DFT results

r2SCAN + SOC run on ScNi4Sn (F-43m), r2SCAN structure finished: G/A (ballistic) across (001) = 0.476 ×10¹⁵ S/m², G/A (ballistic) across (110) = 0.505 ×10¹⁵ S/m², G/A (ballistic) across (111) = 0.515 ×10¹⁵ S/m²
optB88-vdW//rev-vdW-DF2 run on SiF on Si-terminated t-WSi2(112), 1.24 nm² of surface per periodic cell (remark: not checked against measurements) finished: adlayer formation energy per adsorbate at 0.8 nm⁻², from HF(g), SiH4(g) and H2(g) = -1.26 eV, adlayer formation energy per adsorbate at 9.6 nm⁻², from HF(g), SiH4(g) and H2(g) = -1.34 eV, adlayer formation energy per adsorbate at 10.5 nm⁻², from HF(g), SiH4(g) and H2(g) = -1.25 eV
rev-vdW-DF2//r2SCAN+rVV10 run on clean TiN (100) facet, MoCl5 adsorbed on a full inhibitor layer of hexanethiol (bound by HexSH → C6H13S* + ½ H2; 5.6 per nm²), less one molecule per cell,, cell footprint 1.78 nm² (remark: not checked against measurements; the adsorbed precursor is ionized, so this holds only at about one per cell) finished: E_ads of the molecule (negative = bound) = -0.94 eV
r2SCAN ΔSCF on r2SCAN+rVV10 geometries run on bare Si(100), with buckled dimers (p(2×2)), C atom (bonded to 3 H and N; C-N 1.48 Å; one of 5 alike) of intact adsorbed HfCp(NMe2)3, coverage 0.85 per nm² (remark: not checked against measurements; partly dissociated, with a bond stretched by over 18%) finished: shift in C 1s core-electron binding energy (CEBE) from C coordinated to 3 H and one N in an isolated HfCp(NMe2)3 molecule = 0.40 eV, ΔBE_initial(C 1s) vs. C bonded to 3 H and N in HfCp(NMe2)3(g) = 2.04 eV, final-state contribution to the C 1s core-level shift relative to C bonded to 3 H and N in gas-phase HfCp(NMe2)3 = -1.64 eV
scalar-relativistic CCSD(T) run on an isolated pair of neutral Rb and Ba atoms, lowest electronic state found, relative to the separate atoms (remark: not checked against measurements) finished: interatomic potential at 1.6 Å = 38.09 eV, interatomic potential at 1.8 Å = 20.88 eV, interatomic potential at 2 Å = 11.83 eV, interatomic potential at 2.2 Å = 6.832 eV, interatomic potential at 2.4 Å = 4.115 eV, interatomic potential at 2.6 Å = 2.639 eV
r2SCAN run on Σ5 (430)/(100)[001] asymmetric tilt grain boundary in bcc Nb (remark: not checked against measurements; may depend on the cell's size) finished: work of separation relative to the crystal's relaxed free surfaces = 3.47 J/m^2
RPBE//rev-vdW-DF2 run on reaction of adsorbed MoOCl4 with adsorbed Si to give adsorbed MoOCl3 and adsorbed SiCl on Mo(110) pre-covered with 10.7 Si atoms per nm², 1.12 nm² of surface per periodic cell (remark: the surface itself rearranges; an adsorbed state may be short-lived; it may split as it lands; a ligand has nearly left the adsorbed molecule; only an estimate, as no saddle converged) finished: activation energy Ea (reference: reactants adsorbed separately) = 0.59 eV
r2SCAN+rVV10 run on Ti_5 on clean MgO(100), lowest-energy structure found, unreacted with the surface (remark: this method missed its lab check) finished: energy gain per atom on clustering of isolated adatoms (positive if clustering is favourable) = 1.42 eV, dissociation energy for loss of one atom as an isolated adatom = 1.92 eV, energy per atom relative to the bulk metal = 1.92 eV, binding energy per atom relative to free atoms (positive = bound) = 2.95 eV, fragmentation energy into adsorbed clusters of 3 and 2 atoms = 3.01 eV
HSE06 run on O-vacancy defect near the interface of an amorphous HfO2 film on amorphous Al2O3, 0.1 Å into the amorphous Al2O3 from interface 1, total charge 0, reaction: the O vacancy + H2 → 2 H on its cations (remark: one path at one site in one model; not checked against measurements) finished: initial-state energy, EIS, with the lone neutral site and H2 in the gas phase as the energy zero = -0.18 eV, energy of the reaction-path end point relative to the neutral site and H2 at infinite separation = -1.39 eV
HISS run on O-vacancy defect near the interface of an amorphous Al2O3 film on amorphous InGaZnO4, a-InGaZnO4 side, 1.6 Å from interface 2, local coordination 2 In + 2 Zn (remark: one site in one model; one charge is only metastable; the glass itself may hold the carrier; includes a wider rearrangement of the stack; not converged with the cell's size; a lower structure may be missing; the same calculation in HSE06 missed its lab check) finished: (+2/+1) charge transition level above the a-InGaZnO4 VBM = 3.93 eV
r2SCAN ΔSCF on r2SCAN+rVV10 geometries run on fluorinated (111) face of bixbyite-structured In2O3 carrying 3.4 bridging fluorine atoms per square nanometer, surface O atom (bonded to 4 In; 1.8 Å below the surface's top heavy atom; one of 9 alike) (remark: its lab check passed, but had no case like this) finished: EB(O 1s) (E_vac = 0, calibrated to one experimental line) = 535.58 eV, binding energy offset of the oxygen 1s photoemission peak from the substrate's own peak = 0.19 eV, O 1s initial-state shift vs. the substrate line = 0.23 eV, final-state component of the O 1s CLS (referenced to the substrate line) = -0.04 eV
r2SCAN + SOC run on LaAuAl (Pnma), r2SCAN structure, axes b < c < a finished: G/A (ballistic) across (001) = 0.314 ×10¹⁵ S/m², G/A (ballistic) across (100) = 0.358 ×10¹⁵ S/m², G/A (ballistic) across (010) = 0.383 ×10¹⁵ S/m², G/A (ballistic) across (110) = 0.377 ×10¹⁵ S/m², G/A (ballistic) across (101) = 0.352 ×10¹⁵ S/m², G/A (ballistic) across (011) = 0.363 ×10¹⁵ S/m²
ωB97M-V//ωB97X-D3(BJ) run on gas-phase dissociation GeH2MeCl⁻ → GeH2Cl⁻ + CH3 (remark: not checked against measurements; the ion is at best metastable; a dipole-bound anion wouldn't show in this basis) finished: fragmentation energy at 0 K = 1.01 eV
scalar-relativistic MP2 run on an isolated pair of neutral Tc atoms, lowest electronic state found, spin-unrestricted (remark: unlike r2SCAN's) finished: difference between the numbers of majority- and minority-spin electrons at 0.45 Å = 2, difference between the numbers of majority- and minority-spin electrons at 1.1 Å = 2
r2SCAN + Boltzmann transport with a constant mean free path run on Li2AuTl (#216), r2SCAN lattice parameters and atomic positions (remark: this method missed its lab check; the lattice has imaginary phonons at 295 K in one or more functionals) finished: 1/(e·abs(mean RH)) at 295 K = 10.5 ×10²² cm⁻³, μ_Hall/ℓ (T = 295 K, MFP ℓ in nm) = 0.560 cm²/Vs
r2SCAN on r2SCAN+rVV10 geometries run on clean (110)-oriented NiAl surface, O atom (in CO; bonded to C) of reacted Cr(CO)6 (split into C5CrO5 (on Al and Ni) and CO (on Ni)), adsorbed at an areal density of 1.08/nm² (remark: other products may be lower) finished: ground-state partial charge on O from Bader analysis = -1.12 e, QTAIM charge of O in the presence of the core hole, including the hole's charge = -0.71 e, Bader electron gain ΔN of the adsorbate in response to core ionization (overestimates the transferred charge) = 1.04
binary-encounter-Bethe (BEB) theory on Hartree-Fock orbitals with an ωB97M-V threshold run on gaseous LuCl, name: lutetium monochloride (remark: not checked against measurements; Hartree-Fock's electronic state may differ from DFT's) finished: peak electron-impact total ionization cross section (TICS) = 8.21 Å², electron impact energy at maximum σ_ion = 60 eV
rev-vdW-DF2 run on the reaction Zn(Me-amd)* → Zn* + Me-amd* on Rh(111), Me-amd: N,N'-dimethylacetamidinate (remark: this method puts whole depositions too far uphill) finished: reaction energy for separately adsorbed reactants and products = -0.26 eV
r2SCAN-D4/SMD//B3LYP-D4 with no outer waters run on aqueous complexation of [Ni(H2O)6]²⁺ by C4H13N3 yielding [Ni(C4H13N3)(H2O)3]²⁺ + 3 H2O, ligand, in any protonation state: diethylenetriamine (remark: the same calculation in ωB97M-V/SMD missed its lab check; the method's mean absolute error on like measurements is 8.8 log units) finished: log₁₀ K_bind (25 °C) = 21.5
HSE06 (relaxed in HSE06) run on amorphous indium gallium zinc oxide (In:Ga:Zn = 2:1:1 in atomic ratio) with interstitial hydrogen, avg. over sites (remark: a learned potential made the glass; not checked against measurements; leaves out levels buried in the valence band, so may be too shallow; some of its traps are shallow in r2SCAN, and may ionise in a larger cell) finished: filled Kohn-Sham defect level relative to the conduction band minimum (charge -1, as a hydroxyl beside two trapped electrons) = -0.92 eV
HSE06 run on wurtzite AlN, substitutional As impurity at the Al site, charge -3, spin 1/2, about C1 symmetry, nucleus: Al with 4 N at 1.81 to 1.90 Å, 3.22 Å from the atom with the most spin (remark: this charge is never the stable one; the isotropic part lacks core polarization) finished: principal ²⁷Al hyperfine coupling of smallest magnitude = 28.5 MHz, intermediate-magnitude principal value of the ²⁷Al hyperfine tensor = 28.8 MHz, largest-magnitude principal value of the ²⁷Al hyperfine tensor = 34.1 MHz
r2SCAN ΔSCF on r2SCAN+rVV10 geometries run on O(2×2)/Ru(0001) surface with hcp-site O at 1/4 ML coverage, O atom (in C5CrO5; bonded to C, and to Ru of the surface; one of 2 alike) of reacted Cr(CO)6 (split into C5CrO5 (on Ru) and CO (on Ru)), adsorbed at an areal density of 0.99/nm² (remark: its lab check passed, but had no case like this; other products may be lower) finished: Fermi-referenced O 1s XPS binding energy calibrated to a single measured peak = 531.26 eV
r2SCAN+rVV10 run on free-standing (100) slab of cubic (Fm-3m) ZrO2 with 5 cation layers, clean surface, symmetry-constrained (remark: not checked against measurements; keeps its phase only while its symmetry is held) finished: tensile (+) or compressive (−) surface stress along the cell's 5.08 Å axis = 3.30 N/m, diagonal component of the surface stress tensor perpendicular to the 5.08 Å lattice vector (tension taken as positive) = 3.30 N/m, absolute value of the shear surface stress τxy with x parallel to the 5.08 Å lattice vector = 6.02 N/m
r2SCAN+rVV10 run on O3 adsorbed on Si0.5Ge0.5(100) with OH on the Si and H on the Ge of each dimer, on alternate sides of the row, coverage 0.82 per nm², reacted: split into 3 × O (on Si), 2 O-O bonds opened (remark: not checked against measurements; one random arrangement of the alloy; other products may be lower) finished: reactive chemisorption energy, gas-phase reference (negative = exothermic) = -12.70 eV
LAK on r2SCAN geometries run on amorphous In-Ga oxide (In:Ga = 1:2), O atom (bonded to 2 In and 1 Ga; 2.78 Å from the defect) at an O vacancy holding two H (charge 0; as two H on metals; the missing O was bonded to 4 Ga; nearest metals Ga at 1.6 Å, Ga at 2.1 Å, Ga at 2.3 Å, Ga at 2.3 Å and Ga at 3.2 Å) (remark: such values missed their lab check; a learned potential made the glass) finished: C_Q(¹⁷O) = 5.43 MHz
r2SCAN with HSE06 band edges run on α-Al2O3, substitutional Ge impurity at the Al site, growth conditions chosen to minimise the dopant's formation energy, chemical potentials of 0 eV (Ge) and -4.1 eV (Al) referenced to the elements (remark: an unsure finite-size correction; not checked against measurements) finished: formation energy at the VBM for charge state -3 = 24.09 eV
scalar-relativistic CCSD(T) run on free pair of neutral potassium and thallium atoms, lowest-energy state found, with respect to the isolated atoms (remark: not checked against measurements; lacks spin-orbit coupling, which matters here) finished: interatomic potential at 2.8 Å = 0.096 eV, interatomic potential at 3 Å = -0.201 eV
HSE06 run on monoclinic HfO2 (#14), Si–O complex (Si(Hf)–O(i)), charge -1, spin 1/2, about C1 symmetry, nucleus: O with 1 O at 1.98 Å and 3 Hf at 2.14 to 2.16 Å, with the most spin (remark: this charge is never the stable one) finished: spin-up minus spin-down p occupation in the atom's PAW sphere = 0.403 electrons
ωB97M-V/SMD//B3LYP-D4 run on aqueous-phase HCl attack that cleaves the Y–O bond of the Y-silicate model cluster Y(OH)2(H2O)-OSi(OH)3, 3 additional explicit water molecules, 1 M preassociated etchant, incoming ligand binds to the metal first (remark: this method missed its lab check; includes the metal's uptake of water; the metal may hold too few waters; forms with a further bridge, which can be much lower, were left out) finished: reactant complex (RC) electronic energy relative to infinitely separated reactants = -179.4 kJ/mol, electronic energy of TS1 (Y–Cl bond formation) relative to the isolated reactants = -170.2 kJ/mol, reaction intermediate electronic energy (bond not yet cleaved, incoming non-water group coordinated to the metal, zero at infinitely separated reactants) = -179.9 kJ/mol, electronic energy of the second transition state (Y–O bond breaking) with respect to the isolated reactants = -144.2 kJ/mol, electronic energy of the product complex relative to the isolated reactants = -149.8 kJ/mol
RPBE//rev-vdW-DF2 run on vtms adsorbed on Al-terminated θ-CuAl2(001), vtms: vinyltrimethylsilane, SiC5H12 (remark: the same calculation in rev-vdW-DF2 missed its lab check) finished: surface binding energy of the adsorbate, Eb (negative if bound) = -0.54 eV, formation energy (gas-phase references: CH4, SiH4, H2) = 3.15 eV
scalar-relativistic r2SCAN run on free pair of neutral rubidium and niobium atoms, state: lowest found, ratio: interaction energy / unscreened nuclear repulsion energy (remark: not checked against measurements) finished: Coulomb screening function at an internuclear distance of 1.3 Å = 0.00357, Coulomb screening function at an internuclear distance of 1.4 Å = 0.00258, Coulomb screening function at an internuclear distance of 1.5 Å = 0.00187, Coulomb screening function at an internuclear distance of 1.6 Å = 0.00134, Coulomb screening function at an internuclear distance of 1.8 Å = 0.000674, Coulomb screening function at an internuclear distance of 2 Å = 0.000331
rev-vdW-DF2 run on Al(N(CH3)2)(C2H5)2* → Al(C2H5)2* + N(CH3)2* on the Al-terminated Al3Ta(110) surface (remark: this method missed its lab check) finished: transition-state energy relative to the adsorbed reactant = 0.81 eV, apparent activation barrier, referenced to the gas-phase reactant = -1.29 eV